First-principles data

According to DFT-r2SCAN, an O vacancy (charge +1; the missing O was bonded to 1 In, 1 Ga and 2 Zn; nearest metals In at 1.7 Å, Ga at 2.0 Å, Zn at 2.3 Å, Zn at 2.6 Å and Ga at 3.5 Å) in amorphous InGaZnO4 (cooled at 3 K/ps) (remark: not checked against measurements; a learned potential made the glass; this form is never the stable one in HSE06) has a root-mean-square width of the entire electron spin resonance spectrum arising from indium, gallium and hydrogen hyperfine interactions of 646.5 mT, an overall ESR hyperfine broadening from In, Ga and H nuclei (standard deviation σ, single dominant nucleus excluded) of 7.1 mT and a spin-density participation ratio normalised to a cell of about 170 atoms of 0.027.